First-principles data

At the r²SCAN level, O diffusion along the Σ5 (001) twist grain boundary in bcc W (remark: this method missed its lab check) shows a migration barrier of the interstitial O (along [310]) of 1.02 eV and a migration barrier of the interstitial O (along [-130]) of 1.02 eV.
At the r²SCAN level, oxygen diffusion along the CSL heterointerface of Cu(111) and Ru(0001) (coincidence lattice with 13:12 surface cells, θ = 16.1°, ε(Ru) = -2.7%, -2.7%) (remark: this method missed its lab check; an idealized interface) shows a migration barrier of the interstitial O (along [-101]) of 1.05 eV and a migration barrier of the interstitial O (along [1-21]) of 1.05 eV.